Computed values

Y4TeSe2 (R-3m), neutral Se interstitial, 28-atom cell, from the pure elements; HSE (remark: doubtful: it includes the strain energy of another functional's geometry); formation energy E_f -3.59 eV
D03 Fe3Ga (Fm-3m), point defect Sn_Ga, 25% Sn; MS1; DOS within ~0.4 eV of EF 0.781 states/eV per atom; spin polarization around the Fermi energy -50.88 %; total spin magnetic moment of the cell 29.47 μB; maximum spin magnetic moment on a single atom 2.567 μB
Cs2NpBr6 (Fm-3m); r²SCANh; maximum spin magnetic moment on a single atom 3.257 μB
CdO (I4/m), neutral O vacancy, 24-atom cell, Cd-rich; DFT-LDA (remark: doubtful: it includes the strain energy of another functional's geometry); formation energy E_f 0.72 eV
B2 TiRu (Pm-3m); MGGAC; DOS within ~0.4 eV of EF 0.247 states/eV per atom
RhPt2B(100) slab (Pmmn), 4.2 Å film; r²SCAN+SOC; DOS within ~0.2 eV of EF 1.089 states/eV per atom
C3N6Y2 (C2/m, monoclinic), Y-site Mn, 12.5% Mn; r²SCAN; total spin magnetic moment of the cell 4 μB; maximum spin magnetic moment on a single atom 3.712 μB
BaTlSb(10-10) slab (P63mc), 4.2 Å film; HISS; theoretical energy gap 0.96 eV
Ca2Pd3Bi (R-3m), neutral point defect H_i, 24-atom cell, from the pure elements; GGA-PBEsol; formation energy E_f -0.25 eV
SrNiO3 (Pm-3m); r²SCAN (remark: doubtful); DOS within ~0.4 eV of EF 0.718 states/eV per atom; maximum spin magnetic moment on a single atom 0.735 μB; spin polarization around the Fermi energy -28.96 %
TiAlO3 (Pnma); SevenNet-0 (machine-learned potential); bulk modulus B 207 GPa
Au3InSb2(110) slab (I4/mmm), 11.2 Å film; r²SCAN; DOS within ~0.2 eV of EF 0.443 states/eV per atom